rVV10 run on trigonal Hf2Sn2S5Se3 (space group P3m1), Al dopant on a Sn site (next to 3 S and 3 Se), sublattice concentration 1/6 finished: substitution energy = -0.80 eV
r2SCAN run on orthorhombic GeSe, Fe dopant on a Ge site, sublattice concentration 1/16 (remark: doubtful: it includes the strain energy of another functional's geometry) finished: substitution energy = 0.53 eV
PBEsol run on InAl3As2Sb2 (space group P3m1), Ge substituting for As (next to 4 Al), 1 in 8 finished: substitution energy = 0.94 eV
AM05 run on A15 Nb3Sn (space group Pm-3n), As substituting for Nb, 1 in 24 (remark: doubtful: it includes the strain energy of another functional's geometry) finished: substitution energy = 0.00 eV
PET-OMat-S (machine-learned potential) run on monoclinic BaSr2CaSe4 (space group P2/m), Te dopant on a Se site (next to 2 Ba, 1 Ca and 3 Sr), sublattice concentration 1/16 finished: substitution energy = 0.82 eV
r²SCAN+D4 run on rhombohedral Bi2Se3 (space group R-3m), I dopant on a Se site (3-fold site), sublattice concentration 1/21 (remark: doubtful: it includes the strain energy of another functional's geometry) finished: substitution energy = 0.24 eV
r2SCAN run on orthorhombic Y2PdCuAl4 (space group Amm2), Ni dopant on a Cu site, sublattice concentration 1/4 finished: substitution energy = -0.65 eV
HSE06 run on Ti6GaSi (space group P-6m2), Al substituting for Si, 1 in 6 finished: substitution energy = 0.71 eV
r2SCAN run on orthorhombic Cu2GeSe3, Sb dopant on a Se site (next to 3 Cu and 1 Ge), sublattice concentration 1/15 finished: substitution energy = 1.36 eV
r²SCAN+D3(BJ)-ATM run on monoclinic SrB2F8 (space group C2/m), Si dopant on a B site, sublattice concentration 1/8 finished: substitution energy = 2.20 eV
r2SCAN run on wurtzite ZnO (space group P63mc), Te substituting for O, 1 in 24 finished: substitution energy = 4.52 eV
r²SCAN+rVV10 run on orthorhombic Pd5Si (space group Cmcm), Pb dopant on a Si site, sublattice concentration 1/6 finished: substitution energy = 2.18 eV
PBEsol run on cubic SrPdAg4 (space group F-43m), La dopant on a Sr site, sublattice concentration 1/4 finished: substitution energy = -0.73 eV
r2SCAN run on Sr2AlNbO6 (space group Fm-3m), Ir substituting for Al, 1 in 4 (remark: doubtful) finished: substitution energy = 6.86 eV
r²SCAN+SOC run on rhombohedral Nb2Mn3Pt (space group R-3m), Zn dopant on a Pt site, sublattice concentration 1/4 (remark: doubtful: it includes the strain energy of another functional's geometry) finished: substitution energy = 1.00 eV
HSE06 run on orthorhombic MgAl2O4 (space group Cmcm), Co dopant on a Mg site, sublattice concentration 1/6 finished: substitution energy = 2.71 eV
r2SCAN run on 6H-SiC, O dopant on a C site (site 3 of 3), sublattice concentration 1/24 (remark: doubtful: the cell, or its vacuum, may be too small for this result) finished: substitution energy = -0.29 eV
HSE06 run on rhombohedral HfTa2Nb2C5 (space group R-3m), Ti dopant on a Ta site, sublattice concentration 1/8 finished: substitution energy = -0.79 eV
PBEsol run on D022 Pd3In, Sc dopant on a Pd site (site 2 of 2), sublattice concentration 1/24 finished: substitution energy = -1.41 eV
PET-OMat-S (machine-learned potential) run on tetragonal TaMn2Ga (space group P4/mmm), Zn dopant on a Ga site, sublattice concentration 1/8 finished: substitution energy = 0.61 eV
PBEsol run on monoclinic Al7PAs6 (space group Cm), Si dopant on an As site (site 6 of 6), sublattice concentration 1/18 finished: substitution energy = 2.16 eV
MACE-MPA-0 (machine-learned potential) run on tetragonal RuAl2 (space group I4/mmm), Co dopant on an Al site, sublattice concentration 1/32 finished: substitution energy = 1.38 eV
r2SCAN run on γ-TeO2, Ti dopant on a Te site, sublattice concentration 1/8 (remark: doubtful) finished: substitution energy = -5.72 eV
TM run on orthorhombic Zn6SSe5 (space group Pmm2), Te dopant on a Se site (site 2 of 3), sublattice concentration 1/10 (remark: doubtful: it includes the strain energy of another functional's geometry) finished: substitution energy = 0.67 eV
PET-MAD-S 1.6 (machine-learned potential) run on Ba2Pd4InSn3 (space group C222), Au substituting for Pd (site 2 of 3), 1 in 12 finished: substitution energy = 0.37 eV
MACE-MPA-0+D3(BJ) (machine-learned potential) run on orthorhombic SrHfO3 (space group Cmcm), Re dopant on a Sr site (8-fold site), sublattice concentration 1/8 (remark: doubtful: the cell's symmetry or starting geometry may have kept it from a lower structure) finished: substitution energy = 9.12 eV
PBEsol run on Ag2CO3 (space group P-6), B substituting for C (site 1 of 3), 1 in 6 finished: substitution energy = -2.08 eV
PET-MAD-S 1.6 (machine-learned potential) run on trigonal Pd2Ge (space group P31m), Sb dopant on a Ge site (site 2 of 2), sublattice concentration 1/9 finished: substitution energy = 0.22 eV
HSE06 run on alpha-AgGaO2 (space group R-3m), Al substituting for Ga, 1 in 13 (remark: doubtful: it includes the strain energy of another functional's geometry) finished: substitution energy = -2.90 eV
MS0 run on monoclinic Mg3ZnO4 (space group Cm), Li dopant on a Mg site (site 1 of 3), sublattice concentration 1/12 (remark: doubtful: it includes the strain energy of another functional's geometry) finished: substitution energy = 3.68 eV
PBEsol run on tetragonal MnFe4Al3 (space group P4/mmm), Zn dopant on an Al site (8-fold site), sublattice concentration 1/12 finished: substitution energy = 1.23 eV
r2SCAN run on orthorhombic Zr3GeO8 (space group Fmm2), H dopant on an O site (4-fold site), sublattice concentration 1/16 finished: substitution energy = 5.63 eV